First-principles data

Pb3ZnSSe3 (Amm2); DFT-PBEsol; Hill-averaged shear modulus G$_{H}$: 17.37 GPa; E$_{VRH}$: 45.69 GPa; ω$_{max}$(Γ) of the simulation cell: 234.3 cm-1; ν (Hill average): 0.316; speed of sound (longitudinal, polycrystalline): 2.948 km s⁻¹; transverse sound velocity v$_{t}$ of the polycrystalline aggregate: 1.530 km s⁻¹